| Crystal | Symmetry | System | Functional | Shortest H–H distance [angstrom] | d_min(H–Ir) [angstrom] | Shortest Ir–Ir distance [angstrom] |
|---|---|---|---|---|---|---|
| Ir | Fm-3m | randomly placed interstitial H atoms, 12.0 per 100 lattice sites | GGA-PBEsol | 2.53 | 1.86 | 2.63 |